{"compound": "intermetallic TaAl(110) surface", "space_group": "#123", "system": "7.9 Å film", "method": "DFT-PBEsol", "surface energy [J m-2]": 2.26}
{"compound": "ZrMoN2 (zirconium molybdenum nitride)", "space_group": "#187", "system": "(11-20)-oriented surface, 4.5 Å film", "method": "DFT-PBEsol", "surface energy [J m-2]": 1.89}
{"compound": "Mg3Cd", "space_group": "P63/mmc", "system": "(10-11) surface, 14.9 Å film", "method": "DFT-PBE", "surface energy [J m-2]": 0.72}
{"compound": "ordered Ta0.5Nb0.5C(11-20) surface", "space_group": "#187", "system": "5.5 Å film", "method": "DFT (LDA)", "surface energy [J m-2]": 2.48}
{"compound": "ordered Hf0.5Ti0.5Si2(001) surface", "space_group": "#13", "system": "12.2 Å film", "method": "SevenNet-0 (machine-learned potential)", "surface energy [J m-2]": 1.29}
{"compound": "ordered Hf0.5Zr0.5C(10-10) surface", "space_group": "#166", "system": "3.8 Å film", "method": "DFT-PBEsol", "surface energy [J m-2]": 3.04}
{"compound": "rock-salt InN", "space_group": "Fm-3m", "system": "(001) surface, 16.3 Å film", "method": "DFT-PBEsol", "surface energy [J m-2]": 0.93}
{"compound": "CdGeN2(11-20) surface", "space_group": "#160", "system": "8.4 Å film", "method": "DFT (LDA)", "remark": "doubtful: it includes the strain energy of another functional's geometry", "surface energy [J m-2]": 0.91}
{"compound": "austenite (Fe)", "system": "(110)-oriented surface, 9.9 Å film", "method": "DFT-PBE", "surface energy [J m-2]": 2.49, "observed": "Fe (γ, Fm-3m): mean surface energy = 2.15 J/m² (high temperature, near melting point)"}
{"compound": "InGaAl2P4 (indium gallium aluminum phosphide)", "space_group": "#156", "system": "(11-20)-oriented surface, 7.8 Å film", "method": "SCAN", "remark": "doubtful: it includes the strain energy of another functional's geometry", "surface energy [J m-2]": 0.79}
{"compound": "ordered CoGe0.5Si0.5(001) surface", "space_group": "#4", "system": "9.0 Å film", "method": "PW91", "remark": "doubtful: it includes the strain energy of another functional's geometry", "surface energy [J m-2]": 1.71}
{"compound": "MgScPtSi", "space_group": "P63mc", "system": "(10-10) surface, 3.7 Å film", "method": "MACE-MPA-0 (machine-learned potential)", "surface energy [J m-2]": 1.39}